Calculated properties

| crystal | case | functional | remark | result |
|---|---|---|---|---|
| TiN(111), with a full layer of O in the places of the next N, and H on one O in three, carrying the product of O-H* + MoCl5 → O-MoCl4* + HCl | reaction MoCl4* + H2 → MoHCl3* + HCl, 0.93 nm² cell, gas at 10 Pa | transition-state theory on r2SCAN+rVV10 | not checked against measurements; a higher saddle may lie on the way; an unconfirmed saddle; from a constrained structure, not a true saddle; the precursor's own reaction is doubtful | log10(net TOF / s⁻¹) at 150 °C, without competing reactions -8.2; log10(net TOF / s⁻¹) at 250 °C, without competing reactions -5.9; log10(net TOF / s⁻¹) at 350 °C, without competing reactions -4.4; log10(net TOF / s⁻¹) at 450 °C, without competing reactions -3.3 |
| a-Al$_{2}$O$_{3}$ slab with 7.2 surface OH per nm² | reaction [C2F3O2]* + Mo(CO)6 → [C2F3O2]Mo(CO)5* + CO at a full inhibitor layer of CF3COOH (bound by CF3COOH + OH* → C2O2F3* + H2O; 3.6 per nm²), at a gas pressure of 10 Pa, in a 1.11 nm² simulation cell | transition-state theory on ωB97M-V//r2SCAN+rVV10 | not checked against measurements; an unconfirmed saddle; one patch of a glass that a learned potential made; the separated products may be too high; the slab has a lower form; with estimated vibrations | log10(net TOF / s⁻¹) at 150 °C, without competing reactions -10.3; log10(net TOF / s⁻¹) at 250 °C, without competing reactions -8.3; log10(net TOF / s⁻¹) at 350 °C, without competing reactions -6.9 |
| bare W(110) | reaction [C5H4N]* + HfI4 → I* + [C5H4N]HfI3* at a full inhibitor layer of pyridine (bound by pyridine → C5H4N* + ½ H2; 4.7 per nm²), 1.48 nm² cell, gas at 10 Pa | transition-state theory on rev-vdW-DF2//r2SCAN+rVV10 | not checked against measurements; from a constrained structure, not a true saddle; the product can fall back, so it assumes a further step that takes 1 s; with estimated vibrations | log10(net TOF / s⁻¹) at 150 °C, without competing reactions -29.9; log10(net TOF / s⁻¹) at 250 °C, without competing reactions -27.0; log10(net TOF / s⁻¹) at 350 °C, without competing reactions -24.9 |
| a-SiO$_{2}$ slab with 4.1 surface OH per nm² | reaction [C6H6N]* + MoO2Cl2 → Cl* + [C6H6N]MoO2Cl at a full inhibitor layer of aniline (bound by aniline + OH* → C6H6N* + H2O; 3.4 per nm²), less one molecule per cell,, at a gas pressure of 10 Pa, in a 1.45 nm² simulation cell | transition-state theory on HSE06-D3(BJ)//r2SCAN+rVV10 | not checked against measurements; one patch of a glass that a learned potential made; the slab has a lower form; with estimated vibrations | log10(net TOF / s⁻¹) at 250 °C, without competing reactions -9.3; log10(net TOF / s⁻¹) at 400 °C, without competing reactions -7.3; log10(net TOF / s⁻¹) at 550 °C, without competing reactions -6.0 |
| bare Ru(0001) | reaction IMe → C5H7N2* + H* (by C-H scission; IMe = 1,3-dimethylimidazol-2-ylidene), 1.01 nm² cell, gas at 10 Pa | transition-state theory on r2SCAN+rVV10 | this method missed its lab check on sticking probabilities; assumes that the H is carried off | log10(net TOF / s⁻¹) at 150 °C, without competing reactions 4.4; log10(net TOF / s⁻¹) at 250 °C, without competing reactions 4.4; log10(net TOF / s⁻¹) at 350 °C, without competing reactions 4.3; log10(net TOF / s⁻¹) at 450 °C, without competing reactions 4.3 |
| a-Si$_{3}$N$_{4}$ with 4.3 NH$_{2}$/nm² and 4.3 NH/nm² | reaction [C4H7O2]* + MoO2Cl2 → Cl* + [C4H7O2]MoO2Cl at a full inhibitor layer of butanoic acid (bound by nPrCOOH + NH2* → C4H7O2* + NH3; 4.3 per nm²), at a gas pressure of 10 Pa, in a 1.16 nm² simulation cell | transition-state theory on r2SCAN+rVV10 | not checked against measurements; a higher saddle may lie on the way; from a constrained structure, not a true saddle; its edge-sharing tetrahedra may be unusually reactive; one patch of a glass that a learned potential made; other bonds change too; the slab has a lower form; the true top may be higher; with estimated vibrations | log10(net TOF / s⁻¹) at 250 °C, without competing reactions -23.5; log10(net TOF / s⁻¹) at 400 °C, without competing reactions -18.3; log10(net TOF / s⁻¹) at 550 °C, without competing reactions -15.0 |
| amorphous HfO2 with 6.7 OH per nm² | reaction O-H* + MoO2Cl2 → O-MoO2Cl* + HCl at a full inhibitor layer of aniline (bound by aniline + OH* → C6H6N* + H2O; 4.2 per nm²), 1.19 nm² cell, gas at 10 Pa | transition-state theory on HSE06-D3(BJ)//r2SCAN+rVV10 | not checked against measurements; an unconfirmed saddle; one patch of a glass that a learned potential made; with estimated vibrations | log10(net TOF / s⁻¹) at 250 °C, without competing reactions -4.0; log10(net TOF / s⁻¹) at 400 °C, without competing reactions -3.5; log10(net TOF / s⁻¹) at 550 °C, without competing reactions -3.2 |
| a-TiO$_{2}$ slab with 4.1 surface OH per nm² | reaction O-[C3H9Si]* + Ru(EtCp)2 → O-Ru(EtCp)* + [C3H9Si]EtCp (Ru(EtCp)2 = bis(ethylcyclopentadienyl)ruthenium) at a full inhibitor layer of (dimethylamino)trimethylsilane (bound by SiMe3(NMe2) + H* → SiC3H9* + C2H7N; 3.4 per nm²), less one molecule per cell,, at a gas pressure of 10 Pa, in a 1.46 nm² simulation cell | transition-state theory on optB88-vdW//r2SCAN+rVV10 | not checked against measurements; one patch of a glass that a learned potential made; with estimated vibrations | log10(net TOF / s⁻¹) at 150 °C, without competing reactions -37.5; log10(net TOF / s⁻¹) at 250 °C, without competing reactions -30.6; log10(net TOF / s⁻¹) at 350 °C, without competing reactions -25.9 |
| bare Mo(110) | reaction Ru(tmm)(CO)3 → C7H5O3Ru* + H* (by C-H scission; Ru(tmm)(CO)3 = tricarbonyl(trimethylenemethane)ruthenium) at a full inhibitor layer of butylphosphonic acid (bound by BuPO3H2 → PC4H10O3* + ½ H2; 5.9 per nm²), 1.54 nm² cell, gas at 10 Pa | transition-state theory on rev-vdW-DF2//r2SCAN+rVV10 | not checked against measurements; from a constrained structure, not a true saddle; the final products' energy is unknown; with estimated vibrations | log10(net TOF / s⁻¹) at 150 °C, without competing reactions -120.7; log10(net TOF / s⁻¹) at 250 °C, without competing reactions -98.2; log10(net TOF / s⁻¹) at 350 °C, without competing reactions -82.9 |
| hydroxylated monoclinic ZrO2(-111), with 4.5 bridging OH per nm² | reaction O-[C5H13O2Si]* + Ru(EtCp)2 → O-Ru(EtCp)* + [C5H13O2Si]EtCp* (Ru(EtCp)2 = bis(ethylcyclopentadienyl)ruthenium) at a full inhibitor layer of trimethoxy(propyl)silane (bound by Si(nPr)(OMe)3 + H* → SiC5H13O2* + CH4O; 2.3 per nm²), less one molecule per cell,, 1.33 nm² cell, gas at 10 Pa | transition-state theory on ωB97M-V//r2SCAN+rVV10 | not checked against measurements; the product can fall back, so it assumes a further step that takes 1 s; with estimated vibrations | log10(net TOF / s⁻¹) at 150 °C, without competing reactions -49.3; log10(net TOF / s⁻¹) at 250 °C, without competing reactions -41.8; log10(net TOF / s⁻¹) at 350 °C, without competing reactions -37.5 |
| clean Cu(111) | reaction [C2F3O2]* + HfCl4 → Cl* + [C2F3O2]HfCl3* at a full inhibitor layer of CF3COOH (bound by CF3COOH → C2O2F3* + ½ H2; 6.1 per nm²), at a gas pressure of 10 Pa, in a 1.48 nm² simulation cell | transition-state theory on r2SCAN+rVV10 | not checked against measurements; a chelated product may be lower; from a constrained structure, not a true saddle; the top may be a constrained point on the way into the layer; with estimated vibrations | log10(net TOF / s⁻¹) at 150 °C, without competing reactions -14.4; log10(net TOF / s⁻¹) at 250 °C, without competing reactions -11.6; log10(net TOF / s⁻¹) at 350 °C, without competing reactions -9.8 |